transition-state theory on rev-vdW-DF2//r2SCAN+rVV10 gives WF6 adsorbed on a full inhibitor layer of (dimethylamino)trimethylsilane (bound by SiMe3(NMe2) + H* → SiC3H9* + C2H7N; 2.8 per nm²) on amorphous SiO2 with 4.1 OH per nm² (1.45 nm² cell, gas at 10 Pa) (remark: not checked against measurements; one patch of a glass that a learned potential made; the slab has a lower form; with estimated vibrations) a lg θ$_{eq}$ for molecular adsorption at 400 °C, with no reactions considered of -10.5.